Crystal & Space group & Functional & Result \\
\hline
Cu3In2Al & P6/mmm & PBEsol & total magnetic moment per atom 0.00 μB per atom \\
CdHSI & Pmn2₁, No. 31 & DD-r2SCANH with spin-orbit coupling & difference between the lowest direct and fundamental band gaps (E_dir − E_g) in DD-r2SCANH 0.14 eV \\